baddeleyite-type hafnium oxide, complex formed by a Si atom occupying a Hf lattice site and a W atom occupying a Hf lattice site (Si_Hf–W_Hf), charge -2, spin 1, about C1 symmetry, nucleus: O with 3 Hf at 2.04 to 2.15 Å, 2.76 Å from the atom with the most spin by HSE06 hybrid DFT (remark: may be spin-contaminated) -> ¹⁷O Fermi contact term -19.1 MHz, ¹⁷O anisotropic hfi parameter (A∥ − a)/2 -2.50 MHz, e²qQ/h for ¹⁷O 1.94 MHz, asymmetry parameter η 0.39, atomic spin population (Voronoi partitioning) 0.054 electrons, site-projected net spin of s character (PAW sphere) 0.004 electrons
ordered Hf₀.₅Zr₀.₅O₂ (Pc), complex formed by a Mg atom occupying a Hf lattice site and a Si atom occupying a Hf lattice site (Mg_Hf–Si_Hf), polar orthorhombic phase, Hf and Zr in alternate (001) planes, charge -1, spin 1/2, about C1 symmetry, nucleus: O with 1 Si at 1.60 Å and 1 Zr at 2.20 Å, 2.72 Å from the atom with the most spin by DD-PBE0 on HSE06 geometries (remark: this charge is never the stable one) -> ¹⁷O Fermi contact term -8.83 MHz, ¹⁷O anisotropic hfi parameter (A∥ − a)/2 -7.39 MHz, e²qQ/h for ¹⁷O -4.26 MHz, atomic spin population (Voronoi partitioning) 0.040 electrons
α-Al2O3 (R-3c), Zn on Al's site next to Zn on Al's site, charge +1, spin 3/2, about C1 symmetry, nucleus: O with 2 Al at 1.87 to 1.95 Å and 2 Zn at 1.99 to 2.05 Å, with the most spin by DD-PBE0 on HSE06 geometries (remark: the ground state is unsure) -> ¹⁷O Fermi contact term -7.09 MHz, ¹⁷O anisotropic hfi parameter (A∥ − a)/2 -25.7 MHz, e²qQ/h for ¹⁷O -10.2 MHz, atomic spin population (Voronoi partitioning) 0.476 electrons
monoclinic ZrO2 (P21/c), Ti on Zr's site next to interstitial F, charge -2, spin 1/2, about C1 symmetry, nucleus: O with 1 Ti at 1.97 Å and 2 Zr at 2.06 to 2.10 Å, 1.97 Å from the atom with the most spin by HSE06 hybrid DFT -> ¹⁷O Fermi contact term 3.66 MHz, ¹⁷O anisotropic hfi parameter (A∥ − a)/2 -0.45 MHz, e²qQ/h for ¹⁷O -1.17 MHz, asymmetry parameter η 0.65, atomic spin population (Voronoi partitioning) -0.003 electrons, site-projected net spin of s character (PAW sphere) -0.001 electrons